First-principles data

Compound  Space group  System  Method  Remark  Result
zinc-blende GaBi  F-43m  at 1 GPa  PET-OMAD-S (machine-learned potential)  without LO-TO splitting  top zone-centre optical mode 179 cm⁻¹
HfSi2O6  C222  -  PBEsol  -  minimum optical phonon frequency ω_min at the Γ point (imaginary modes negative) -64.28 cm⁻¹; one-third of the trace of the high-frequency dielectric tensor 2.506; orientationally averaged refractive index in the long-wavelength limit 1.583
Bi5Sb3Se12  Pm  -  r2SCAN  -  calculated E_gap 1.08 eV
VHfS4  -  2D form, -0.8% uniaxial strain in its plane, at right angles to a shortest lattice vector  SevenNet-l3i5 (machine-learned potential)  -  energy relative to the unstrained structure 0.341 meV per atom; uniaxial stress (tension positive) -0.397 N/m
ordered Sn0.125Ge0.875Se  Cm  +2.4% biaxial strain in the (001) plane  rVV10  -  directional harmonic mean hole mass ⟨1/m_h*⟩⁻¹ 0.565 m0; energy relative to the unstrained structure 7.013 meV per atom; mean in-plane normal stress in the tension-positive convention 1.721 GPa
SnPbSTe  Pmmn  +2.4% uniaxial strain along [001]  r2SCAN  doubtful: the gap is so narrow that the bands may be crossed or inverted  calculated E_gap 0.08 eV
SnMg3Si2N6  P31m  +1% biaxial strain in the (11-20) plane  PBE  -  lattice parameter c 5.424 angstrom; calculated density 3.778 g/cc; mean nearest-neighbor separation 1.859 angstrom; shortest Sn nearest-neighbour distance 2.010 angstrom; maximum first-shell Sn–neighbour separation r_max 2.260 angstrom; lattice strain Δd/d_0 of the (11-20) planes -0.622 %
ordered MgSn0.5Si0.5N2  I-42m  -  PBEsol  -  E − E(I-4 ordering) 25.52 meV per atom